| Crystal | Case | Theory | Remark | Adsorption energy before reaction (negative if bound) [eV] | Reaction energy (from the separated reactants to the separated products) [eV] | Reaction energy (from the separated reactants to the separated products, at the best site found) [eV] | Reaction energy (from the separated reactants to the adsorbed products, before desorption) [eV] | Desorption energy of the gaseous product [eV] |
|---|---|---|---|---|---|---|---|---|
| α-cristobalite SiO2(101) surface with 4.9 single silanol groups/nm² | reaction O-H* + La(iPrCp)3 → O-La(iPrCp)2* + iPrCpH (first ligand exchange), 1.63 nm² cell | RPBE//r2SCAN+rVV10 | not checked against measurements | 0.46 | 0.21 | -0.25 | 0.42 | -0.21 |